Calculated properties

Crystal  Space group  System  Theory  Remark  Result
hexagonal La₂O₃  P3̄m1  pair made of a Sr atom occupying a La lattice site and a vacancy on the O sublattice, charge 0, spin 1/2, on the O site with 6 La at a mean 2.73 Å, about Cs symmetry, nucleus: Sr with 6 O at 2.38 to 2.87 Å, part of the defect, 5.65 Å from the atom with the most spin  PBEsol on HSE06 geometries  the isotropic part lacks core polarization  strontium-87 Fermi-contact hyperfine coupling -23.7 MHz; axial part (A∥ − A_iso)/2 of the ⁸⁷Sr hyperfine interaction -2.86 MHz
the aqueous cleavage of the Si-N bond of SiF3-N(SiH3)2 (a cluster model of silicon nitride) by acid hydrolysis with H3O⁺  -  no further explicit waters, etchant at 1 mol/L, associative path  ωB97M-V/SMD//B3LYP-D4  this method missed its lab check; with so few waters the separated reactants lie too high, so the etchant seems too reactive  Eel(reactant complex) − Eel(separated reactants) -7.4 kJ mol⁻¹; electronic energy ΔE of the first TS (formation of the silicon-oxygen bond) with the isolated reactants as zero 14.6 kJ mol⁻¹; electronic energy of the intermediate adduct with respect to the isolated reactants -33.5 kJ mol⁻¹; relative electronic energy of transition state 2 (Si-N scission and H transfer, separated reactants as zero) 53.7 kJ mol⁻¹; ΔE_elec of the product complex vs. separated reactants -81.4 kJ mol⁻¹
polar Pca2₁ ZrO₂ with cation-site fractions of 6.25% La and 3.12% W  -  fully relaxed, one Zr₂₉La₂WO₆₄ SQS, uniform shift-across (SA) switching path through Pbcm, O passing through the cation planes  r2SCAN  the same calculation in r2SCAN+rVV10 missed its lab check; real films switch at far lower fields  intrinsic coercive field from the maximum slope of the switching path, forward 14.4 MV/cm; backward intrinsic coercive field (maximum-slope estimate from the switching path) 14.3 MV/cm
antipolar orthorhombic HfO₂ (space group Pbca) doped with La on 12.5% of cation sites and compensating vacancies on 3.12% of O sites, dopants filling successive adjacent cation planes stacked along the polar-phase b axis  -  relaxed lattice, Hf₂₈La₄O₆₂ simulation cell  PBEsol  not checked against measurements  calculated electronic band gap (counting any defect levels) 3.42 eV
clean Al(111) surface  -  N atom (in C6H18N3Sn; bonded to 2 C and Sn, and to Al of the surface; one of 2 alike) of reacted Sn(NMe2)4 (split into C6H18N3Sn (on Al) and C2H6N (on Al)), adsorption density 0.91 nm⁻²  r2SCAN+rVV10  other products may be lower  N–C bond length 1.46 angstrom; N–Sn bond length 2.48 angstrom; r(N_ads–Al_surf) 1.94 angstrom; vertical distance above the highest heavy atom of the adsorbate-free surface 2.4 angstrom
α-cristobalite SiO₂(101) with single silanols (one OH per surface Si) at 4.9 per nm²  -  reaction O-H* + VOCl3 → O-VCl3(OH)* (addition across a double bond), lateral cell area of 1.63 nm²  ωB97M-V//r2SCAN+rVV10  not checked against measurements  pre-reaction adsorption energy, negative when bound -0.48 eV; reaction energy with the separated reactants as the zero of energy, to the product 0.18 eV
(0001)-oriented β-Si₃N₄ with 6.0 NH₂ and 6.0 NH surface species per nm²  -  band of the antisymmetric N-H stretch of weakly hydrogen-bonded NH2 bonded to Si (2 modes per cell) at the reacting site after the step Ru(dmbd)(CO)3 → Ru(dmbd)(CO)2* + CO (dmbd = 2,3-dimethylbutadiene), A_cell = 1.5 nm²  rev-vdW-DF2  such values missed their lab check in r2SCAN+rVV10; the product may have lower forms  harmonic vibrational frequency (intensity-weighted average) 3517 cm^-1
short-circuited VN(111)/Al₀.₈₆B₀.₁₄N(0001)/VN(111) capacitor with a wurtzite film and V-terminated electrodes  -  8 cation planes, ordered alloy with zigzag minority-cation chains, rock-salt VN in-plane strained to the film, monodomain, layers counted from the interface that P points away from  r2SCAN+rVV10  not checked against measurements; an interface reacted  average cation charge from Bader analysis in cation layer 1 2.36 e; average cation charge from Bader analysis in cation layer 2 2.37 e; average cation charge from Bader analysis in cation layer 3 2.37 e; average cation charge from Bader analysis in cation layer 4 2.37 e; average cation charge from Bader analysis in cation layer 5 2.37 e; average cation charge from Bader analysis in cation layer 6 2.37 e
gas-phase oxidative addition Ir(hfac)(CO) + HCl → IrH(hfac)Cl(CO)  -  hfac: hexafluoroacetylacetonate  ωB97X-D3(BJ)  -  ΔSr(T = 298 K, P = 1 bar) -143.4 J/(mol K); ZPE contribution to the enthalpy of reaction 8.8 kJ mol⁻¹
NiSi(010) (clean surface, Pnma indexing, b = shortest axis)  -  surface Si atom (bonded to 4 Ni, and to N of the adsorbate; level with the adsorbate-free surface's top heavy atom) beside intact adsorbed NMe3, adsorption density 0.89 nm⁻²  r2SCAN+rVV10  the thin slab distorts; the surface is metastable, as it has a lower form  smallest bonded Si–Ni distance 2.28 angstrom; longest Si–Ni bond length 2.49 angstrom; distance from surface Si to the bonded N atom of the adsorbate 2.05 angstrom
amorphous 2:3:1 indium-gallium-zinc oxide  -  O atom (bonded to 2 In and 1 Ga; to 2 In and 2 Ga without the defect; 3.09 Å from the defect) at interstitial H (charge -1; as a hydroxyl; nearest metals Ga at 2.3 Å, Ga at 2.3 Å, Ga at 2.7 Å, In at 2.8 Å and In at 2.9 Å)  LAK on r2SCAN geometries  such values missed their lab check; a learned potential made the glass; metals trap two of the electrons, and in HSE06 such forms are almost never as stable as charge +1  ¹⁷O QCC (C_Q) 4.36 MHz
monoclinic ZrO2  P21/c  Li on Zr's site, charge -2, spin 1/2, about C1 symmetry, nucleus: Zr with 7 O at 2.05 to 2.25 Å, 2.23 Å from the atom with the most spin  HSE06  this charge is never the stable one; the isotropic part lacks core polarization  ⁹¹Zr dipolar hyperfine term T (A∥ = a_iso + 2T) 0.56 MHz
SiH₂SiH₂ adsorbed on Ni-terminated δ-Ni₂Si(100) (axes b < a < c) precovered with 13.4 Si per nm²  -  lateral cell area: 1.05 nm²  rev-vdW-DF2  the surface itself rearranges  shortest silicon-silicon bond from adsorbate to surface 2.35 angstrom; length of the Si–H bond in the adsorbed state 1.50 angstrom; length of the Si–Si bond in the adsorbed state 2.36 angstrom
Zn in place of one Zr atom 4.6 Å below the Si-terminated ZrSi2(021) surface  -  axes c < a < b, Zn relaxes off the site  RPBE on rescaled rev-vdW-DF2 geometries  the same calculation in rev-vdW-DF2 missed its lab check on pure metals  substitutional energy of Zn at the Zr site (μ_Zn and μ_Zr from the pure solids) 3.88 eV
Fe_4/ML-MoSe₂ (ML = monolayer)  -  most stable isomer lying flat on the surface  r2SCAN+rVV10  the flat form isn't level  closest Fe···Fe contact within the cluster 2.30 angstrom; closest contact with a surface Se atom 2.36 angstrom; cluster net charge from Bader analysis 0.99 e; net Hirshfeld spin moment of the cluster 12.4 Bohr magnetons; adhesion energy relative to the free cluster frozen in its supported geometry (positive = bound) 2.80 eV
hydroxylated wurtzite ZnO(0001) (5.6 bridging OH nm⁻²)  -  reaction OH* + tBuOH → OtBu* + H2O (surface group's replacement), lateral cell area of 1.08 nm²  ωB97M-V//r2SCAN+rVV10  not checked against measurements; no saddle was found; the barrier from the intact adsorbed state is unknown; the polar slab has an unscreened field; the product isn't quite the equation's  Ea,overall incl. desorption (largest energy increase from any state to a later one) 1.29 eV
indium gallium oxide (amorphous, 1 In per 2 Ga)  -  O atom (bonded to 1 In and 2 Ga; 3.22 Å from the defect) at an O vacancy (charge +2; the missing O was bonded to 1 In and 2 Ga; nearest metals In at 2.1 Å, Ga at 2.2 Å, Ga at 2.4 Å, Ga at 3.0 Å and Ga at 3.7 Å)  r2SCAN  not checked against measurements; a learned potential made the glass; includes a lasting rearrangement of the glass; without the cell's charged background, about 0.2 eV higher per unit of positive charge; with the core hole its sign may differ  initial-state O 1s core-level binding energy shift relative to the O average in the defect-free film 0.11 eV; initial-state chemical shift of the O 1s XPS binding energy from the same atom's defect-free value -0.41 eV
gas-phase ligand exchange between SiCl(CH₂CH₃)(CH₃)₂ and Zn(C₂H₅)₂ to form SiCl(CH₂CH₃)₂(CH₃) and Zn(C₂H₅)(CH₃)  -  -  PW6B95-D3(BJ) on a saddle from the learned potential OrbMol-v2  not checked against measurements; DFT didn't confirm this saddle  singlet TS electronic energy with respect to the isolated reactants 153.0 kJ mol⁻¹
amorphous 4:1:1 indium-gallium-zinc oxide  -  O atom (bonded to 3 In; 3.00 Å from the defect) at an O vacancy (charge +2; the missing O was bonded to 2 In and 1 Zn; nearest metals In at 2.3 Å, Zn at 2.4 Å, In at 2.6 Å, Zn at 2.9 Å and In at 3.1 Å)  HSE06 on r2SCAN geometries  such values missed their lab check; a learned potential made the glass  ¹⁷O QCC (C_Q) 6.62 MHz
polar orthorhombic (Pca21) HfO2 with Y on 12.5% of the cation sites, Ge on 6.25% of the cation sites and compensating vacancies on 3.12% of the O sites  -  stress-free, one quasi-random Hf26Y4Ge2O62 cell, single domain, axis 1 the long one and 3 along the polarization as counted from fluorite  HSE06  not checked against measurements  stiffness tensor element c11 307 GPa; stiffness tensor element c22 373 GPa; stiffness tensor element c33 367 GPa; stiffness tensor element c23 116 GPa; stiffness tensor element c13 88 GPa; stiffness tensor element c12 113 GPa
the reaction HCOOH* → CHOH* + O* on Ru(0001) precovered with 1.3 chd per nm²  -  1.59 nm² cell, chd: 1,3-cyclohexadiene  harmonic transition-state theory on rev-vdW-DF2  this method missed its lab check on clean surfaces' barriers; the search may have missed a lower arrangement of the layer; any barrier to entering the layer is left out  log10 of the reactive uptake coefficient at 300 °C, excluding site blocking by the layer -3.4
Si-doped BaZrO₃ perovskite (1 Si replacing Zr per 8 f.u.)  -  stress-free, space group Cm, pseudocubic axes a ≤ b ≤ c  PBEsol on r2SCAN+rVV10 geometries  not checked against measurements; its symmetry isn't settled  average Born effective charge of Ba along the a axis 2.76 e; average Born effective charge of Ba along the b axis 2.76 e; average Born effective charge of Ba along the c axis 2.76 e; average Born effective charge of Zr along the a axis 6.02 e; average Born effective charge of Zr along the b axis 6.02 e; average Born effective charge of Zr along the c axis 6.02 e
acid dissociation [Ce(H₃SiO₄)₂(H₂O)₆]⁺(aq) ⇌ [Ce(H₃SiO₄)₂(OH)(H₂O)₄](aq) + H₂O + H⁺(aq)  -  ligand, in any protonation state: silicate  PBE0-D3(BJ)/SMD//B3LYP-D4 with no outer waters and a literature proton hydration energy  the same calculation in ωB97M-V/SMD missed its lab check; the method's mean absolute error on like measurements is 4.1 log units  pKa (25 °C) 11.7
interfacial Bi in the Mo(110)/Ti-TiN(111) coincidence interface (Ti-terminated TiN)  -  interfacial solute density of one atom per 0.98 nm², 14:13 surface cells in coincidence at 0.8°, TiN side strained by 0.2% and -2.7%  RPBE  not checked against measurements; an idealized interface, with no sites tried inside the TiN  segregation energy at the preferred site with respect to the substitutional position in bulk Mo (negative = exothermic) -1.13 eV